Computed values

Q: What does HSE give for the (001) surface of SrAuP (P213) (9.8 Å film)?
A: The electron affinity χ is 3.42 eV.

Task: estimate the r²SCAN result for Ca3HfZr2N6(100) (C2/m, no. 12) (14.1 Å thick film).
Answer: electron affinity χ 2.46 eV

Q: What does GGA-PBEsol give for KCl2(010) (C2/m, no. 12) (8.6 Å thick film)?
A: The electron affinity χ is 4.25 eV.

Task: estimate the SOGGA result for a sheet of ZrSn2Se6 (P-31m) (1 layer).
Answer: electron affinity χ 5.73 eV

Task: estimate the r²SCAN result for Rb2NaRhCl6(10-10) (P-3m1, no. 164) (12.0 Å thick film).
Answer: electron affinity χ 3.46 eV

Q: What does r²SCAN give for Rb2PdF6(111) (Fm-3m, no. 225) (4.9 Å thick film)?
A: The electron affinity χ is 4.37 eV.

Q: What does GGA-PBEsol give for lanthanum lutetium oxide(10-11) (R-3, no. 148) (9.6 Å thick film)?
A: The electron affinity χ is 1.16 eV.

Q: What does r²SCAN give for the (11-20) surface of Ca2SnTe3 (P-3m1) (13.4 Å film)?
A: The electron affinity χ is 3.01 eV.